Simulation summary

crystal; space group; case; functional; remark; result
wurtzite AlN; P63mc; Zn on Al's site, charge 0, spin 1/2, about C3v symmetry; DD-PBE0 on HSE06 geometries; -; "summed spin population Σρ(Al) 0.00 electrons; summed spin population Σρ(N) 0.95 electrons; summed spin population Σρ(Zn) 0.05 electrons"
amorphous indium gallium zinc oxide with an atomic ratio of In:Ga:Zn = 1:4:1; -; "Ga atom (bonded to 5 O; 3.21 Å from the defect) at an O vacancy holding two H (charge +2; as one H on metal and a hydroxyl; the missing O was bonded to 1 In, 1 Ga and 1 Zn; nearest metals Ga at 2.1 Å, Zn at 2.2 Å, In at 2.7 Å, Ga at 2.8 Å and Zn at 3.1 Å)"; HSE06 on r²SCAN geometries; "such values missed their lab check; a learned potential made the glass"; ⁷¹Ga quadrupole coupling C_Q (eQV_zz/h) 21.2 MHz
Sn/Os(0001) (single adatom); -; -; transition-state theory on r²SCAN+rVV10; "this method missed its lab check on barriers; only a scale, as the barrier is under 3 kT"; per-path rate constant for hopping in the lowest-barrier direction at 400 °C 1.3e+11 s⁻¹
α-cristobalite SiO2(101) with a single-silanol density of 4.9 nm⁻²; -; "reaction O-W(NtBu)2(NMe2)* + NH3 → O-W(NtBu)(NH2)(NHtBu)(NMe2)* (addition across a double bond; following O-H* + W(NtBu)2(NMe2)2 → O-W(NtBu)2(NMe2)* + HNMe2; the grafted W is bonded to one O of the surface), cell area 1.63 nm²"; RPBE//r²SCAN+rVV10; not checked against measurements; "ΔE_rxn (separated reactants → product) 0.92 eV; reaction energy from the separated reactants to the product, at the best site found 0.70 eV"
Al3Sc; Pm-3m; L12 structure, in biaxial tension in (111), equal strains in the plane, free along its normal; DFT (r2SCAN); past the first instability in r2SCAN; "average in-plane true stress at 12% biaxial strain 13.4 GPa; average in-plane true stress at 14% biaxial strain 13.9 GPa; average in-plane true stress at 16% biaxial strain 14.1 GPa; average in-plane true stress at 18% biaxial strain 14.3 GPa; average in-plane true stress at 20% biaxial strain 14.4 GPa; average in-plane true stress at 22% biaxial strain 14.4 GPa"
the aqueous cleavage of the Si-H bond of SiH(NH2)2-H (a cluster model of hydrogen-rich nitride or polysilazane) by HF2⁻; -; 3 further explicit waters, etchant at 1 mol/L, associative path; PBE0-D3(BJ)/SMD//B3LYP-D4; this method missed its lab check; "Gibbs free energy of association of the separated reactants into the reactant complex at 25 °C 24.6 kJ/mol; free energy of the Si–F bond-forming transition state TS1 relative to the isolated reactants at 25 °C 35.2 kJ/mol; ΔG(INT1, adduct) at 25 °C relative to separated reactants -23.7 kJ/mol; Gibbs free energy of TS2 (Si–O bond formation and 2 H transfers) relative to the separated reactants at 25 °C 34.4 kJ/mol; Gibbs free energy of the second intermediate (adduct) relative to the separated reactants at 25 °C -39.6 kJ/mol; ΔG(TS3, Si–H cleavage) vs. separated reactants at 25 °C 44.9 kJ/mol"
Au; Fm-3m; dissolved Ti; DFT (r2SCAN); "this method missed its lab check on differences between solutes; this route is in doubt"; activation energy for vacancy-mediated diffusion at equilibrium, referenced to the most stable site 1.41 eV
hafnon (HfSiO4); -; (V(Hf)–Si(Hf)) defect complex, charge -1, spin 1/2, about C1 symmetry, nucleus: Hf with 8 O at 1.98 to 2.36 Å, 2.36 Å from the atom with the most spin; PBEsol on HSE06 geometries; -; local spin population from Voronoi analysis -0.007 electrons
2×1-reconstructed clean Ge(001); -; "reaction SiH2Cl2(g) → SiHCl2* + H* (dissociative adsorption; SiHCl2 goes to the B atom and H to the Ge atom) at the two atoms of one dimer (bare Ge and bare B), 2.56 nm² supercell"; r²SCAN+rVV10; "this method missed its lab check on barriers; a higher saddle may lie on the way; one fragment hasn't reached its own site; other bonds change too; the saddle covers only a later part of the step; the saddle covers only part of the step"; barrier for the reverse reaction 1.00 eV
the gas-phase ligand exchange Rh(Me-amd)(CO)2 + GeH4 → RhH(CO)2 + GeH3N(C(CH3)(NCH3))(CH3); -; Me-amd: N,N'-dimethylacetamidinate; transition-state theory with Eckart tunneling on ωB97M-V//ωB97X-D3(BJ); not checked against measurements; "log10 per-collision reaction probability (HPL, 100 °C) -14.0; log10 per-collision reaction probability (HPL, 200 °C) -11.2; log10 per-collision reaction probability (HPL, 300 °C) -10.0; log10 per-collision reaction probability (HPL, 400 °C) -9.1"
monoclinic HfO2; -; (Mg(Hf)–C(O)) defect complex, charge +1, spin 1/2, on the O site with 3 Hf at a mean 2.08 Å, about C1 symmetry, nucleus: Hf with 6 O at 2.03 to 2.23 Å and 1 C at 2.40 Å, 2.4 Å from the atom with the most spin; hybrid DFT (HSE06); the isotropic part lacks core polarization; "¹⁷⁷Hf A-tensor eigenvalue of smallest magnitude 63.5 MHz; hafnium-177 hyperfine interaction tensor eigenvalue with the middle absolute value 64.4 MHz; ¹⁷⁷Hf HFC principal value A_ii (greatest in magnitude) 81.8 MHz"
a single Ti adatom on 4H-SiC(0001), with one H on each top Si atom; -; including any reaction with the surface; rev-vdW-DF2; "the same calculation in r2SCAN+rVV10 missed its lab check; it reacts with the surface, and a lower structure may well be missing"; −E_ads, relative to the free atom (positive for stable adsorption) 2.31 eV
CoCp(CO)2 adsorbed on a free monolayer of MoS2, with one top S in 16 missing; -; coverage 0.72 per nm², reacted: split into CoC6H5O (unbound) and CO (on Mo), 1 Co-C bond opened and 1 Co-O bond formed; r²SCAN+rVV10; "not checked against measurements; other products may be lower"; energy change on reactive adsorption of the gas-phase molecule (negative if exothermic) -1.03 eV
amorphous In-Ga-Zn oxide (In:Ga:Zn = 2:1:3); -; "Ga atom (bonded to 4 O; 3.82 Å from the defect) at an O vacancy (charge 0; the missing O was bonded to 3 In and 1 Zn; nearest metals Zn at 1.9 Å, In at 1.9 Å, In at 2.1 Å, In at 2.3 Å and Ga at 3.3 Å)"; DFT (r2SCAN); "such values missed their lab check; a learned potential made the glass"; "⁷¹Ga quadrupole coupling C_Q (eQV_zz/h) -13.3 MHz; quadrupolar asymmetry parameter η_Q 0.73"
Al4Sb3As; P-43m; C(As) defect, chemically ordered alloy; DD-RSH-CAM; "spin-orbit coupling matters here, and is left out; may be too deep; this method missed its lab check"; "(0/-1) thermodynamic transition level above the valence band edge 0.22 eV; (0/-1) thermodynamic transition level below the conduction band edge 1.25 eV"
non-crystalline SnO2; -; reaction Sn-O + HBr → Sn-Br + H-O of one molecule with one Sn-O bond, attack on Sn bonded to 6 O, cleaving one typical 2.05 Å bond to O that links 3 Sn, at 102° and 130° to that bond; PBE0-D3(BJ) on r²SCAN+rVV10 geometries; "barely checked against measurements; a learned potential made the glass; other bonds change too; probably about 0.2 eV too low, to judge by coupled cluster on molecules; the search is unsure in glasses with a metal; includes a lasting rearrangement of the glass"; relative TS energy ΔE_TS (w.r.t. the gas-phase reactant and guest-free glass) 4.44 eV
the reaction AlH(CH3)2* → AlH(CH3)* + CH3* on Al/Ir-terminated IrAl(110) precovered with 2.9 CH2CHCH2 per nm²; -; 1.02 nm² cell; harmonic transition-state theory on rev-vdW-DF2; "this method missed its lab check on clean surfaces' barriers; the barrier may be far too high, as the path may not begin at the reactant's lowest pose"; "log10 k_fwd (s⁻¹) at 200 °C 0.2; log10 k_fwd (s⁻¹) at 300 °C 2.4; log10 k_fwd (s⁻¹) at 400 °C 3.9; log10 of the reactive uptake coefficient at 300 °C, excluding site blocking by the layer 0.0"
O-dosed clean Ru(0001), 15.9 O atoms/nm²; -; one impact of a neutral 25 eV Ar atom, perpendicular incidence, path 0.79 Å from O lying 1.2 Å above the top and 0.77 Å from Ru lying at the top itself, slab temperature 0 K, depths referenced to the highest host atom, positive downward; r²SCAN molecular dynamics; one trajectory, not a mean; "instantaneous separation r between the projectile and its nearest neighbour at 1.2 fs 3.32 angstrom; instantaneous separation r between the projectile and its nearest neighbour at 7.1 fs 2.69 angstrom; instantaneous separation r between the projectile and its nearest neighbour at 13 fs 2.10 angstrom; instantaneous separation r between the projectile and its nearest neighbour at 20.3 fs 1.62 angstrom; instantaneous separation r between the projectile and its nearest neighbour at 31.1 fs 1.91 angstrom; instantaneous separation r between the projectile and its nearest neighbour at 34.9 fs 1.85 angstrom"
amorphous In-Ga oxide (In:Ga = 1:5); -; Ga atom (bonded to 5 O at 1.82 to 1.96 Å), defect-free, quenched sample 5; r²SCAN with semicore states; "such values missed their lab check; a learned potential made the glass"; ⁷¹Ga quadrupole coupling C_Q (eQV_zz/h) 18.4 MHz
the gas-phase protolysis GaF2I + HI → GaFI2 + HF; -; -; r²SCAN-D4//ωB97X-D3(BJ); -; H(products) − H(reactants) at 298 K -40.2 kJ/mol
reaction AlH(dmap)* → Al(dmap)* + H* on Al/Cu-terminated η2-CuAl(001) (axes b < c < a); -; dmap: 1-dimethylamino-2-propoxide; harmonic transition-state theory on r²SCAN+rVV10//rev-vdW-DF2; the same calculation in rev-vdW-DF2 missed its lab check on barriers; "log10 k_fwd (s⁻¹) at 200 °C 6.0; log10 k_fwd (s⁻¹) at 300 °C 7.3; log10 k_fwd (s⁻¹) at 400 °C 8.2; log10 of the reverse rate coefficient in s⁻¹ per surface site at 300 °C, for unit coverages of the reacting species 10.0"
GaF3(01-12) at its fivefold site; -; ligand transfer F* + GeCl4 → Cl* + GeFCl3, which hands Cl to a top Ga atom (originally bonded to 5 F), 2.01 nm² supercell; RPBE//r²SCAN+rVV10; "not checked against measurements; the ligand ends on another atom"; ΔE from the most strongly bound state found to the isolated products 0.10 eV
a-In-Zn-O (cation ratio In:Zn = 1:1); -; "Zn atom (bonded to 5 O; 3.95 Å from the defect) at interstitial H (charge -1; as a hydroxyl; nearest metals Zn at 2.5 Å, Zn at 2.7 Å, In at 2.8 Å, In at 2.8 Å and In at 3.0 Å)"; HSE06 on r²SCAN geometries; "such values missed their lab check; a learned potential made the glass; it may ionize in a larger cell; metals trap two of the electrons, and in HSE06 such forms are almost never as stable as charge +1"; ⁶⁷Zn quadrupole coupling C_Q (eQV_zz/h) -20.5 MHz
bare Cu2O (111) substrate; -; "surface O atom (bonded to 3 Cu, and to Hf of the adsorbate; 0.1 Å above the adsorbate-free surface's top heavy atom) beside reacted Hf(MeCp)2Me(OMe) (split into C13H17HfO (on O) and CH3 (on Cu)), θ = 0.81 nm⁻²"; r²SCAN+rVV10; "another termination may be more stable; the surface is metastable, as it has a lower form; includes a rearrangement of the slab; other products may be lower"; "smallest bond length d(O–Cu) 1.87 angstrom; distance from O to its farthest bonded Cu neighbor 1.93 angstrom; bond length between surface O and adsorbate Hf 2.09 angstrom"
H2* → 2H* step on Rh(111) precovered with N,N'-dimethylacetamidinate (Me-amd) at 2.5 per nm²; -; 1.57 nm² cell, Me-amd: N,N'-dimethylacetamidinate; RPBE//rev-vdW-DF2; it may split as it lands; barrier height from the adsorbed reactant to the transition state 0.02 eV
TiC; Fm-3m; P trapped at a vacancy of Ti, P with 4 C in its coordination shell, host C pushed out of the lattice sites; RPBE on rescaled r²SCAN geometries; "not checked against measurements; the lowest interstitial has a host atom off its site, which may take a high barrier to reach; in the undisturbed crystal it would dissolve less, bind to vacancies more strongly and perhaps move faster; the lone vacancy reconstructs, with host C displaced off the lattice sites"; "binding energy of interstitial phosphorus to the vacancy excluding ZPE (positive for attraction) 4.62 eV; vacancy trap binding energy for the phosphorus interstitial (attraction positive, r2SCAN ZPVE included) 4.61 eV"
amorphous Al2O3/amorphous In3GaZn2O8 heterostructure; -; "In vacancy with added H (charge 0; 1.7 Å into the amorphous In3GaZn2O8 from the interface; nearest its centre are H at 0.6 Å, O at 1.4 Å and O at 1.6 Å) in a stack"; PBEsol on HSE06 geometries; "atoms' shifts narrowly missed their lab check; one small model of the interface"; "initial-state O 1s core-level shift (CLS) in binding energy due to the defect for a single atom at 3.6 Å from its centre (lower in value of 2 inequivalent sites there) -0.02 eV; defect-induced O 1s core-level binding energy shift (initial-state approximation, single atom at 3.6 Å from the defect centre, higher-valued of 2 groups there) 0.16 eV; defect-induced O 1s BE shift in the initial-state approximation (one atom, 3.7 Å from the defect center) 0.43 eV; defect-induced Zn 2p BE shift in the initial-state approximation (one atom, 3.7 Å from the defect center) -0.29 eV; defect-induced O 1s BE shift in the initial-state approximation (one atom, 3.8 Å from the defect center) -0.10 eV; defect-induced In 3d BE shift in the initial-state approximation (one atom, 3.8 Å from the defect center) -0.48 eV"
alpha-Al2O3; R-3c; (N(O)–Ca(Al)) defect complex, charge-state-specific ground-state geometry; DD-r²SCAN; not checked against measurements; "V_rel (q = 0) 14.3 Å3; slope of the defect formation energy versus biaxial strain in the (001) plane (tensile positive) for charge state 0 -383 meV/%; strain sensitivity of the defect formation energy under [100] uniaxial tensile stress, signed minimum over orientations (q = 0) -214 meV/%; dE_f/dε for uniaxial stress ∥ [100] (ε > 0 in tension, q = 0, max. over orientations) -86 meV/%"
otherwise uncovered (110) surface of GaSb; -; "reaction AsH2* + H* → AsH* + H2(g) (elimination from an adsorbed fragment; the group's H leaves with the other site's H) at two bonded surface atoms (Ga-AsH2 and Sb-H), 1.58 nm² supercell"; r²SCAN+rVV10; -; "TS distance between the two H atoms that become bonded 0.87 angstrom; TS bond length of the As–H bond that is cleaved 1.93 angstrom; TS bond length of the Sb–H bond that is cleaved 2.23 angstrom; lower bound on the magnitude of the imaginary frequency at the transition state 184 1/cm"
amorphous In-Zn oxide (In:Zn = 1:5); -; O atom (bonded to 1 In and 3 Zn at 1.91 to 2.23 Å), defect-free, quenched sample 4; r²SCAN with semicore states; "such values missed their lab check; a learned potential made the glass"; ¹⁷O C_Q 2.57 MHz
Ga at the coincidence interface of Cu(111) with β-Si3N4(0001); -; one solute atom per 0.50 nm², matched at 9:1 surface cells, rotated by 0°, Si3N4 strained by -0.3% and -0.3%; DFT (r2SCAN); "this method missed its lab check; an idealized interface, with no sites tried inside the Si3N4; the fracture surfaces are metastable; may not be fully relaxed; the conductor would break within itself first"; "Rice-Wang change in work of separation per solute atom, solute on the Cu fracture surface (negative if embrittling) -0.39 eV; ΔW_sep (solute on the Cu fracture surface) -0.13 J m-2"
aqueous-phase reaction of the HF2⁻ anion with the cyclic silicon nitride cluster SiF2NH(SiH2NH)3 that breaks the Si–N bond of SiF2-NH; -; 3 extra explicit H2O, [etchant] = 1 M, associative pathway; r²SCAN-D4/SMD//B3LYP-D4; this method missed its lab check; "G_rel of the 3rd TS (Si-O bond-forming step, T = 25 °C, zero at separated reactants) 19.6 kJ/mol; G_rel of the 4th intermediate (adduct, 25 °C, separated reactants as reference) 1.3 kJ/mol; ΔG(separated reactants → TS4) at 25 °C (H transfer with Si–N bond breaking) 11.7 kJ/mol; free energy of the product complex with respect to the isolated reactants at 25 °C -69.7 kJ/mol"